Computed values

Crystal	Symmetry	System	Functional	Remark	Result
InGaSSe	P3m1	neutral native In interstitial (In_{i}), 32-atom cell	PBE+D3(BJ)	-	largest atomic shift in the host crystal 0.433 Å
Ge3Si3N8	R3	-	AM05	-	theoretical largest energy gap near the Fermi level 3.090 eV; theoretical HOMO-LUMO energy gap ΔEHL 3.090 eV
HfZr2N3	P-3m1	Sn substituting for Hf, 1 in 4	PET-OMat-S (machine-learned potential)	-	substitution energy 6.08 eV
Cu2In2S3Se	C2	-	DFT (PBEsol)	-	theoretical HOMO-LUMO energy gap ΔEHL 0.022 eV
ZrTa2C3	Immm	-	DFT (PBE)	doubtful: it includes the strain energy of another functional's geometry	ΔE_mix vs. Fm-3m TaC and Fm-3m ZrC -25.35 meV per atom
Hg2Zn3S5	R3m	-	r2SCAN meta-GGA	-	theoretical band-gap energy 0.75 eV
SnBi2Se2S	Imm2	-	SCAN	doubtful: it includes the strain energy of another functional's geometry	ΔE_mix vs. Immm SnBi2Se3 and Immm SnBi2S3 8.525 meV per atom
Ga2Al2SbAs3	Pm	-	DFT (PBE)	-	longitudinal sound speed in the polycrystalline material 4.926 km s⁻¹; speed of sound (shear waves, polycrystal) 2.871 km s⁻¹; elastic-constant Debye temperature TD 323.8 K
TiHfTaNbO8	P-1	-	DFT (PBE)	-	maximum local spin moment 0.683 Bohr magnetons
InAlP2	P-4m2	(100) surface, 18.0 Å film	r2SCAN meta-GGA	-	EA 4.16 eV
CoFe3	P4/mmm	(110) surface, 5.9 Å film	PW91	doubtful: it includes the strain energy of another functional's geometry	E_surf 2.62 J m⁻²
Sn2SeO3	R-3m	Se-site As (AsSe), 1 in 4	DFT-LDA	-	net magnetic moment of the simulation cell (spin only) 1 Bohr magnetons; maximum local spin moment 0.237 Bohr magnetons
hexagonal lanthanum trichloride	-	neutral Cl vacancy (VCl), 24-atom cell	DFT (PBE)	-	net magnetic moment of the simulation cell (spin only) 1 Bohr magnetons; maximum local spin moment 0.378 Bohr magnetons
niobium disilicide (NbSi2)	P3_212	neutral interstitial N (N_{i}), 27-atom cell	r2SCAN meta-GGA	-	DOS within ~0.4 eV of EF 0.280 states/eV per atom
Nb2O5	P21/m	-	PBE+D3(BJ)	-	average layer spacing d_avg 7.091 Å
HfSn2S4Se2	Cm	sheet, 2 layers	PBE+D3(BJ)	doubtful	EA 5.84 eV